DFT (r2SCAN) run on NaVS2 (R3m) finished: vibrational Helmholtz free energy at 50 K = 39 meV atom⁻¹, vibrational Helmholtz free energy at 100 K = 37 meV atom⁻¹, vibrational Helmholtz free energy at 200 K = 23 meV atom⁻¹, vibrational Helmholtz free energy at 298 K = -1 meV atom⁻¹, vibrational Helmholtz free energy at 600 K = -117 meV atom⁻¹, vibrational Helmholtz free energy at 1000 K = -329 meV atom⁻¹
DFT (r2SCAN) run on cubic La2O3 (Ia-3), O 1s core level, reference: IrO2, in space group 136 finished: EB referred to the valence-band maximum (VBM) = 527.19 eV, core-level ΔEb = -2.81 eV, initial-state CLS = -4.10 eV, BE shift due to core-hole screening = 1.29 eV
DFT (r2SCAN) run on MnZrSe₃ (C2/m) finished: constant-volume specific heat capacity at 298 K = 0.313 J/(g K)
r2SCAN+rVV10 run on CaC2S2O6F6 (R-3) finished: max. phonon frequency = 1311 cm-1, frequency of the uppermost LO branch as q → 0 = 1311 cm-1, average phonon frequency = 514 cm-1, equivalent Debye temperature for the first phonon frequency moment = 985 K, largest frequency gap in the phonon band structure = 254 cm-1, energy of zero-point lattice vibrations = 95.5 meV atom⁻¹